Calculated properties

compound  symmetry  system  method  remark  density of states within about 0.4 eV of the Fermi energy [states/eV per atom]
C2 Ge3 Si7  Cm, monoclinic  -  r2SCAN  -  0.054
Ge1 Si3 Ta1 Ti3  Pmm2, orthorhombic  indium atom occupying a germanium lattice site, 1 of 4 replaced  LDA  -  0.610
C1 Hf2 N2 Zr2  R3m, rhombohedral  neutral hafnium vacancy defect (6-fold site), simulation box of 28 atoms  rSCAN  -  0.438
Nb1 Se2 Te2 W1  P-6m2, hexagonal  -  PBE+D3(BJ)  doubtful  0.488
C1 Ge4 Sn1  P3m1, trigonal  gallium atom occupying a tin lattice site, 1 of 4 replaced  PBEsol  -  0.189
Cu4 Si2 Zr3  P31m, trigonal  -  PBE  -  0.388
MoSiC2  P3m1  Nb substituting for Mo, 5.56% Nb  r2SCAN  -  0.307
Al5 Cu2 Nb1 Rh5 Ti1  P4mm, tetragonal  -  PBE  -  0.464